| Compound | Space group | Theory | Absorption of a small sphere in water (400 to 700 nm) [μm²/μm³] | Absorption of a small sphere in water (700 to 1350 nm) [μm²/μm³] |
|---|---|---|---|---|
| AcBa5S6 | C2/m | r2SCAN+rVV10 | 0.31 | 12 |
| Co4Fe | C2/m | r2SCAN meta-GGA | 15 | 4.9 |
| Ir2RuY3 | P-3m1 | r2SCAN meta-GGA | 24 | 4.9 |
| Nb4CuSi | P4/mcc | r2SCAN meta-GGA | 12 | 4.1 |
| AlPdHf | P-62m | r2SCAN meta-GGA | 13 | 3.8 |
| In6ScY5 | Immm | r2SCAN meta-GGA | 14 | 3.8 |
| Bi5Se5S2 | C2/m | r2SCAN+rVV10 | 6.9 | 3.8 |
| ordered AgIn0.5Al0.5 | P4/mmm | r2SCAN meta-GGA | 12 | 2.2 |
| AgPd12La4 | Im-3m | r2SCAN meta-GGA | 11 | 4.6 |
| SnPdY | Pnma | r2SCAN meta-GGA | 18 | 7.7 |
| Bi3Zr12Hf | Pmmm | r2SCAN meta-GGA | 16 | 5.1 |
| Al2Ir2FeMnTi2 | P-4m2 | r2SCAN meta-GGA | 9.2 | 5.5 |
| In3ZnPd4Sr2 | P-4m2 | r2SCAN meta-GGA | 35 | 4.3 |
| SrC6 | P63/mmc | r2SCAN meta-GGA | 62 | 10 |
| AuIrSc2 | P4/mmm | r2SCAN meta-GGA | 23 | 6.4 |
| Y3Zr2TaN6 | C2/m | r2SCAN meta-GGA | 49 | 3.0 |
| Y2Ga3Si | Pmm2 | r2SCAN meta-GGA | 14 | 3.9 |
| PdIrFe2 | P4/mmm | r2SCAN meta-GGA | 8.6 | 2.8 |
| Mg6YBa | P-6m2 | r2SCAN meta-GGA | 25 | 4.8 |
| SnIn8Mg2 | C2/m | r2SCAN meta-GGA | 5.9 | 1.4 |
| GaAgMg6Ba2 | R-3m | r2SCAN meta-GGA | 18 | 4.6 |
| CrIn2F4 | I4/mmm | r2SCAN+U | 2.9 | 8.0 |
| Ni4La2Ge3As | P4mm | r2SCAN meta-GGA | 19 | 8.9 |
| PaCo3P | I4mm | r2SCAN meta-GGA | 9.5 | 3.4 |
| Nb2GeC MAX phase | - | r2SCAN meta-GGA | 12 | 4.6 |
| PdNiBaGe2 | I-4m2 | r2SCAN meta-GGA | 26 | 6.6 |
| Ga4NiBa | Pmma | r2SCAN meta-GGA | 13 | 5.3 |
| Al3AgSc3Si2 | P-62m | r2SCAN meta-GGA | 13 | 4.6 |
| PtIrNiTi | Pmmm | r2SCAN meta-GGA | 6.3 | 2.2 |
| ThPo2Cl2 | C2/m | r2SCAN+rVV10 | 21 | 5.4 |
| TaLaB4 | P6/mmm | r2SCAN meta-GGA | 12 | 4.3 |
| WLa2N3 | Immm | r2SCAN meta-GGA | 18 | 8.0 |